DFT results

Si: silicon with 3 As added and 4 Si removed, in charge state +1, structure a60a42 by PBEsol => energy change from the start -0.48 eV